According to HSE06, Cs3GeF7 [P4/mbm] has a computed min. direct gap of 6.92 eV and a computed band gap in the presence of spin-orbit coupling of 6.92 eV.

At the HSE06 level, Na3PbIn3Br8 [R-3m] shows a computed min. direct gap of 3.58 eV, a computed band gap in the presence of spin-orbit coupling of 2.82 eV and a computed Eg^dir (with SOC) of 3.21 eV.